Computed values

compound	space group	system	functional	result
CuLu	Pnma	-	r2SCAN+rVV10	total magnetic moment per atom 0.00 μB per atom
GaGe2LiN4	I-42m	temperature: 300	Boltzmann equation in r2SCAN+rVV10	r²SCAN+rVV10 κl,avg at T = 300 K 80.4 W/mK; lattice contribution to the thermal conductivity along the least conducting axis at 300 K, calculated by solving the BTE with the r²SCAN functional 78.70 W/mK; lattice thermal conductivity anisotropy ratio κ_max/κ_min at 300 K (BTE, r2SCAN) 1.03; ⟨Γ/ω⟩ (phonon BTE, r2SCAN, 300 K) 0.29 %; off-diagonal share of the lattice thermal conductivity at 300 K from r2SCAN Boltzmann transport 0.18 %